{"compound": "OH-terminated amorphous SiO₂ (4.1 OH nm⁻²)", "system": "reaction [C4H9O3P]H* + HfCp2Me2 → [C4H9O3P]Hf(C5H5)2Me* + CH4 (HfCp2Me2 = bis(cyclopentadienyl)dimethylhafnium) at a full inhibitor layer of butylphosphonic acid (bound by BuPO3H2 + OH* → PC4H10O3* + H2O; 3.4 per nm²), 1.45 nm² cell", "method": "rev-vdW-DF2//r2SCAN+rVV10", "remark": "not checked against measurements; one patch of a glass that a learned potential made; the slab has a lower form", "transition-state energy relative to the separated reactants [eV]": -0.06, "transition-state energy relative to the adsorbed state [eV]": 0.71, "reaction energy to the adsorbed products, relative to the separated reactants [eV]": -1.78, "energy of the separated products relative to the separated reactants [eV]": -1.96}
{"compound": "amorphous Si3N4 with 4.3 NH2 and 4.3 NH per nm²", "system": "reaction N-H* + MoO2Cl2 → N-MoO2Cl* + HCl at a full inhibitor layer of CF3C2H4SH (bound by CF3C2H4SH + NH2* → C3H4SF3* + NH3; 3.4 per nm²), less one molecule per cell,, 1.16 nm² cell", "method": "rev-vdW-DF2//r2SCAN+rVV10", "remark": "not checked against measurements; a lower path may exist; its edge-sharing tetrahedra may be unusually reactive; one patch of a glass that a learned potential made; the reference layer relaxed to a lower form; the slab has a lower form", "transition-state energy relative to the separated reactants [eV]": 0.30, "transition-state energy relative to the adsorbed state [eV]": 0.97}
{"compound": "pristine Ru(0001)", "system": "reaction MoCl5 → MoCl4* + Cl* at a full inhibitor layer of butanethiol (bound by BuSH → C4H9S* + ½ H2; 5.7 per nm²), 1.57 nm² cell", "method": "rev-vdW-DF2//r2SCAN+rVV10", "remark": "not checked against measurements; its electronic state is in doubt; the inhibitors move aside, over an unknown barrier; the top may be a constrained point on the way into the layer", "transition-state energy relative to the separated reactants [eV]": 1.35, "TS energy on the inhibited surface relative to that on the uninhibited surface, each at its best site [eV]": 6.43}